DFT results

With r2SCAN on r2SCAN+rVV10 geometries, we obtain for the adsorbed product of the step O-H* + SiMe3Cl → O-SiMe3* + HCl on amorphous SiO2 with 4.1 OH groups/nm² (θ = 0.69 nm⁻²) (remark: one small patch, and a learned potential made the glass; the surface is metastable, as it has a lower form; the product may have lower forms) an adsorbate-induced vacuum level shift relative to the adsorbate-free surface of -0.09 eV.